Simulation summary

Boltzmann equation in the hybrid HSE06, with P's mass set to 10.8 predicts that boron subphosphide (space group R-3m) (temperature: 300, grain: 20, mass of: P, mass: 10.8) has a share of the lattice thermal conductivity that is tunnelling between modes at 300 K by the Boltzmann equation in HSE06, with one element's mass changed of 0.16 %, a share of the heat-carrying phonons' scattering that is by four-phonon collisions at 300 K by the Boltzmann equation in HSE06, with one element's mass changed of 0.70 %, a free path beyond which half of the heat is carried at 300 K by the Boltzmann equation in HSE06, with one element's mass changed of 652.5 nm, a lattice thermal conductivity along a at 300 K by the Boltzmann equation in HSE06, with one element's mass changed of 222.72 W/(m K), a lattice thermal conductivity along b at 300 K by the Boltzmann equation in HSE06, with one element's mass changed of 222.72 W/(m K) and a lattice thermal conductivity along c at 300 K by the Boltzmann equation in HSE06, with one element's mass changed of 219.56 W/(m K).

Boltzmann equation in the hybrid HSE06, with Ga's mass set to 192 gives SnGa2BaO6 (space group C2/m) (temperature: 300, mass of: Ga, mass: 192.0) a share of the lattice thermal conductivity that is tunnelling between modes at 300 K by the Boltzmann equation in HSE06, with one element's mass changed of 5.32 %, a share of the heat-carrying phonons' scattering that is by four-phonon collisions at 300 K by the Boltzmann equation in HSE06, with one element's mass changed of 5.9 %, a free path beyond which half of the heat is carried at 300 K by the Boltzmann equation in HSE06, with one element's mass changed of 24.9 nm, a lattice thermal conductivity along a at 300 K by the Boltzmann equation in HSE06, with one element's mass changed of 6.71 W/(m K), a lattice thermal conductivity along b at 300 K by the Boltzmann equation in HSE06, with one element's mass changed of 5.72 W/(m K) and a lattice thermal conductivity along c at 300 K by the Boltzmann equation in HSE06, with one element's mass changed of 3.42 W/(m K).

Boltzmann equation in the hybrid HSE06, with Au's mass set to 63.5 gives AuGaO2 (space group P63/mmc) (temperature: 300, mass of: Au, mass: 63.5) a share of the lattice thermal conductivity that is tunnelling between modes at 300 K by the Boltzmann equation in HSE06, with one element's mass changed of 1.00 %, a share of the heat-carrying phonons' scattering that is by four-phonon collisions at 300 K by the Boltzmann equation in HSE06, with one element's mass changed of 8.5 %, a free path beyond which half of the heat is carried at 300 K by the Boltzmann equation in HSE06, with one element's mass changed of 65.9 nm, a lattice thermal conductivity along a at 300 K by the Boltzmann equation in HSE06, with one element's mass changed of 21.94 W/(m K), a lattice thermal conductivity along b at 300 K by the Boltzmann equation in HSE06, with one element's mass changed of 21.94 W/(m K) and a lattice thermal conductivity along c at 300 K by the Boltzmann equation in HSE06, with one element's mass changed of 32.33 W/(m K).